Simulation summary

Within r2SCAN+rVV10, hexamethyldisiloxane adsorbed on α-cristobalite SiO2(101) with 4.9 single silanols per nm² (molecular adsorption, coverage 0.61 nm⁻²) is found to have a shortest hydrogen bond donated by surface O-H groups, H···O distance of 1.75 Å, a largest change in Si-O bond length on adsorption of 0.031 Å and a largest change in Si-C bond length on adsorption of -0.011 Å.